First-principles data

When gaseous ZnCl2(SMe2) (name: dichloro(dimethyl sulfide)zinc) is calculated with r²SCAN-D4//ωB97X-D3(BJ) (remark: not checked against measurements), the first vertical ionization energy is 9.30 eV, the adiabatic ionization energy (AIE) with the cation as a loose complex of fragments is 8.78 eV, the adiabatic electron affinity (EA_a) is 0.70 eV and the vertical detachment energy of the anion is 1.95 eV.

When gaseous SnH(vinyl) (name: hydrido(vinyl)tin) is calculated with B2GP-PLYP-D3(BJ)//ωB97X-D3(BJ) (remark: not checked against measurements), the first vertical ionization energy is 8.45 eV, the adiabatic ionization energy (AIE) including structural rearrangement of the cation is 6.53 eV, the vertical electron affinity is 0.93 eV, the adiabatic electron affinity (EA_a) is 1.03 eV and the vertical detachment energy of the anion is 1.01 eV.

We ran B2GP-PLYP-D3(BJ)//ωB97X-D3(BJ) on gaseous Si(NMe2)(OH) (name: (dimethylamido)(hydroxo)silicon) (remark: not checked against measurements) and found that its first vertical ionization energy is 8.64 eV and its adiabatic IP is 8.14 eV.

We ran r²SCAN-D4//ωB97X-D3(BJ) on gaseous InCl2(NEt2) (name: dichloro(diethylamido)indium) (remark: not checked against measurements) and found that its first vertical ionization energy is 8.14 eV, its vertical electron affinity is 0.43 eV, its adiabatic electron affinity (EA_a) is 1.92 eV and its vertical detachment energy of the anion is 2.57 eV.

When gaseous Y(iPr-fmd) (name: (N,N'-diisopropylformamidinato)yttrium) is calculated with r²SCAN-D4//ωB97X-D3(BJ) (remark: not checked against measurements), the first vertical ionization energy is 4.70 eV and the adiabatic IP is 4.58 eV.

We ran r²SCAN-D4//ωB97X-D3(BJ) on gaseous SrH2 (name: strontium dihydride) (remark: not checked against measurements) and found that its first vertical ionization energy is 7.23 eV, its adiabatic ionization energy (AIE) including structural rearrangement of the cation is 5.39 eV, its vertical electron affinity is 0.67 eV, its adiabatic electron affinity (EA_a) is 0.77 eV and its vertical detachment energy of the anion is 0.83 eV.

We ran ωB97M-V//ωB97X-D3(BJ) on gaseous HfEt(NMe2) (name: (dimethylamido)(ethyl)hafnium) (remark: not checked against measurements; the spin-orbit correction may lower a closed shell slightly too much) and found that its first vertical ionization energy is 6.31 eV and its adiabatic ionization energy (AIE) including structural rearrangement of the cation is 5.92 eV.

When gaseous AlH2(nBu) (name: butyldihydridoaluminium) is calculated with B2GP-PLYP-D3(BJ)//ωB97X-D3(BJ), the first vertical ionization energy is 9.53 eV and the adiabatic IP is 8.54 eV.

We ran CCSD(T)//ωB97X-D3(BJ) on gaseous NbCl (name: niobium monochloride) (remark: not checked against measurements) and found that its first vertical ionization energy is 7.39 eV, its adiabatic IP is 7.14 eV and its vertical electron affinity is 1.13 eV.

We ran B2GP-PLYP-D3(BJ)//ωB97X-D3(BJ) on gaseous SiH3(OH) (name: silanol) (remark: not checked against measurements) and found that its first vertical ionization energy is 11.65 eV and its adiabatic IP is 10.83 eV.

When gaseous MoH2F4 (name: tetrafluorodihydridomolybdenum) is calculated with CCSD(T)//ωB97X-D3(BJ) (remark: not checked against measurements), the first vertical ionization energy is 12.00 eV, the adiabatic ionization energy (AIE) including structural rearrangement of the cation is 8.24 eV, the vertical electron affinity is 2.81 eV, the adiabatic electron affinity (EA_a) is 3.42 eV and the vertical detachment energy of the anion is 3.86 eV.

When gaseous BH2(vinyl) (name: vinylborane) is calculated with B2GP-PLYP-D3(BJ)//ωB97X-D3(BJ) (remark: not checked against measurements), the first vertical ionization energy is 10.85 eV, the adiabatic IP is 9.93 eV, the vertical electron affinity is 0.04 eV, the adiabatic electron affinity (EA_a) is 0.25 eV and the vertical detachment energy of the anion is 0.28 eV.

We ran B2GP-PLYP-D3(BJ)//ωB97X-D3(BJ) on gaseous MoO2Cl2(NMe3) (name: dichlorodioxo(trimethylamine)molybdenum) (remark: not checked against measurements; spin-contaminated) and found that its first vertical ionization energy is 10.91 eV.

When gaseous HfEt(NMe2)3 (name: tris(dimethylamido)(ethyl)hafnium) is calculated with PBE0-D3(BJ)//ωB97X-D3(BJ) (remark: not checked against measurements), the first vertical ionization energy is 7.34 eV and the adiabatic ionization energy (AIE) including structural rearrangement of the cation is 6.89 eV.

When gaseous Si(CH2Ph)Cl3 (name: (benzyl)trichlorosilane) is calculated with PBE0-D3(BJ)//ωB97X-D3(BJ) (remark: not checked against measurements), the first vertical ionization energy is 8.81 eV, the adiabatic IP is 8.52 eV and the vertical detachment energy of the anion is 2.69 eV.

When gaseous CCl2 (name: dichloromethylene) is calculated with r²SCAN-D4//ωB97X-D3(BJ) (remark: this method's mean absolute error is over its lab check's limit), the first vertical ionization energy is 9.74 eV and the adiabatic electron affinity (EA_a) is 1.78 eV.

We ran ωB97M-V//ωB97X-D3(BJ) on gaseous ZrF(NMe2) (name: (dimethylamido)fluorozirconium) (remark: not checked against measurements; a ground state's spin is unsure) and found that its first vertical ionization energy is 6.21 eV, its adiabatic IP is 6.00 eV, its vertical electron affinity is 0.67 eV and its adiabatic electron affinity (EA_a) is 0.77 eV.

We ran PBE0-D3(BJ)//ωB97X-D3(BJ) on gaseous In(hmds) (name: (bis(trimethylsilyl)amido)indium) (remark: not checked against measurements) and found that its first vertical ionization energy is 7.88 eV, its adiabatic IP is 7.41 eV, its vertical electron affinity is 0.18 eV, its adiabatic electron affinity (EA_a) is 0.41 eV and its vertical detachment energy of the anion is 0.53 eV.

When gaseous GaMeCl (name: chloro(methyl)gallium) is calculated with B2GP-PLYP-D3(BJ)//ωB97X-D3(BJ) (remark: not checked against measurements), the first vertical ionization energy is 8.06 eV, the adiabatic IP is 6.94 eV, the vertical electron affinity is 1.34 eV, the adiabatic electron affinity (EA_a) is 1.83 eV and the vertical detachment energy of the anion is 2.21 eV.

We ran r²SCAN-D4//ωB97X-D3(BJ) on gaseous AlF3(C2H4) (name: (ethylene)trifluoroaluminium) (remark: not checked against measurements) and found that its first vertical ionization energy is 11.88 eV, its adiabatic ionization energy (AIE) with the cation as a loose complex of fragments is 10.41 eV, its electron affinity (adiabatic, anion rearranged) is 1.55 eV and its vertical detachment energy of the rearranged anion is 2.84 eV.

When gaseous HfF(NMe2)3 (name: tris(dimethylamido)fluorohafnium) is calculated with ωB97M-V//ωB97X-D3(BJ) (remark: not checked against measurements), the first vertical ionization energy is 8.10 eV and the adiabatic IP is 7.33 eV.

When gaseous AsOF2 (name: difluorooxoarsenic) is calculated with PBE0-D3(BJ)//ωB97X-D3(BJ) (remark: not checked against measurements), the first vertical ionization energy is 12.04 eV, the adiabatic IP is 11.06 eV, the vertical electron affinity is 3.59 eV, the adiabatic electron affinity (EA_a) is 3.92 eV and the vertical detachment energy of the anion is 4.20 eV.

When gaseous WO(NMe2)2 (name: bis(dimethylamido)oxotungsten) is calculated with r²SCAN-D4//ωB97X-D3(BJ) (remark: not checked against measurements), the first vertical ionization energy is 6.15 eV, the adiabatic IP is 6.12 eV, the adiabatic electron affinity (EA_a) is 0.25 eV and the vertical detachment energy of the anion is 0.94 eV.

We ran B2GP-PLYP-D3(BJ)//ωB97X-D3(BJ) on gaseous BMeI (name: iodo(methyl)boron) (remark: not checked against measurements) and found that its first vertical ionization energy is 7.63 eV, its vertical electron affinity is 0.33 eV, its adiabatic electron affinity (EA_a) is 0.91 eV and its vertical detachment energy of the anion is 1.69 eV.

When gaseous InH3(NMe3) (name: trihydrido(trimethylamine)indium) is calculated with ωB97M-V//ωB97X-D3(BJ) (remark: not checked against measurements), the first vertical ionization energy is 9.54 eV and the adiabatic ionization energy (AIE) with the cation as a loose complex of fragments is 8.58 eV.

When gaseous tBuNHNH2 (name: tert-butylhydrazine) is calculated with ωB97M-V//ωB97X-D3(BJ), the first vertical ionization energy is 8.93 eV and the adiabatic IP is 7.20 eV.

We ran B2GP-PLYP-D3(BJ)//ωB97X-D3(BJ) on gaseous AsH(NMe2) (name: (dimethylamido)hydridoarsenic) (remark: not checked against measurements) and found that its first vertical ionization energy is 6.80 eV, its adiabatic IP is 6.68 eV, its vertical electron affinity is 0.31 eV, its adiabatic electron affinity (EA_a) is 0.85 eV and its vertical detachment energy of the anion is 1.15 eV.

We ran B2GP-PLYP-D3(BJ)//ωB97X-D3(BJ) on gaseous SbH2(NEtMe) (name: (ethylmethylamido)dihydridoantimony) (remark: not checked against measurements) and found that its first vertical ionization energy is 8.12 eV.

When gaseous WF5(OEt) (name: ethoxopentafluorotungsten) is calculated with PBE0-D3(BJ)//ωB97X-D3(BJ) (remark: not checked against measurements), the first vertical ionization energy is 12.02 eV, the vertical electron affinity is 1.79 eV, the adiabatic electron affinity (EA_a) is 2.28 eV and the vertical detachment energy of the anion is 2.92 eV.

We ran B2GP-PLYP-D3(BJ)//ωB97X-D3(BJ) on gaseous ZrCl4(NMe3) (name: tetrachloro(trimethylamine)zirconium) (remark: not checked against measurements) and found that its first vertical ionization energy is 10.57 eV, its adiabatic ionization energy (AIE) with the cation as a loose complex of fragments is 8.54 eV, its vertical electron affinity is 0.67 eV, its adiabatic electron affinity (EA_a) is 1.10 eV and its vertical detachment energy of the anion is 1.42 eV.

We ran r²SCAN-D4//ωB97X-D3(BJ) on gaseous Se(SMe)2 (name: bis(methanethiolato)selenium) (remark: not checked against measurements) and found that its first vertical ionization energy is 8.25 eV, its adiabatic IP is 7.79 eV, its adiabatic electron affinity (EA_a) is 0.97 eV and its vertical detachment energy of the anion is 2.01 eV.

When gaseous GaF3(NCMe) (name: (acetonitrile)trifluorogallium) is calculated with B2GP-PLYP-D3(BJ)//ωB97X-D3(BJ) (remark: not checked against measurements), the first vertical ionization energy is 13.05 eV, the adiabatic IP is 11.98 eV, the adiabatic electron affinity (EA_a) is 1.07 eV and the vertical detachment energy of the anion is 2.81 eV.